Calculated properties

Crystal; Case; Theory; Remark; Result
N on O's site in amorphous In-Ga-Zn oxide (In:Ga:Zn = 1:1:2); at an O site originally bonded to Zn at 1.98 Å, In at 2.11 Å, Zn at 2.13 Å, In at 2.21 Å; DD-PBE0; "a learned potential made the glass; not checked against measurements, and a related check on crystals missed; one site in one model"; incorporation energy of ½N2 into the O vacancy (initial charge +2, final charge -1, Fermi energy at the CBM, negative if exothermic) -1.46 eV
Zn2SnO4 (P4122) with Ta on 6.25% of the Sn sites (7.7×10²⁰ cm⁻³); periodic array of neutral dopants, at the undoped r2SCAN lattice, no spin-orbit coupling; LAK on r2SCAN geometries; the same calculation in HSE06 missed its lab check; "Burstein–Moss shift of the undoped host at the same electron concentration in the rigid-band approximation 0.942 eV; optical mass for the same number of electrons added to the frozen bands of the undoped host 0.400 mₑ; ħω_p (unscreened, undoped host in the RBA, equal electron density) 1.63 eV"
In2O3 in the Ia-3 structure with 1.04% substitution of O by S (4.8×10²⁰ cm⁻³); periodic array of neutral dopants, at the undoped r2SCAN lattice, no spin-orbit coupling; TASK on r2SCAN geometries; not checked against measurements; "doping-induced valence band edge shift (aligned at the host cores) -0.006 eV; band-unfolding weight of the VBM state 95 %; atom-projected weight of S at the valence band edge EV 2.1 %; change in CBM energy due to doping, with the host atom cores as reference 0.040 eV; unfolded spectral weight of the conduction band minimum 99 %; percentage contribution of sulfur to the conduction band minimum (CBM) 0.6 %"
sublimation Al2(C17H32N3)2(OMe)2(Me)2(s) → Al2(C17H32N3)2(OMe)2(Me)2(g) (C17H32N3 has SMILES CCN(CC)C(=NC1CCCCC1)[N-]C1CCCCC1); molecular crystal, space group C2/c, 2 formula units per primitive cell; r2SCAN-D4//rev-vdW-DF2; the same calculation in rev-vdW-DF2 missed its lab check on differences between like compounds; "static sublimation energy without vibrational contributions 183.1 kJ/mol; molar enthalpy of sublimation at T = 298 K 183.1 kJ/mol; dispersion component (D4) of the static energy of sublimation 135.7 kJ/mol"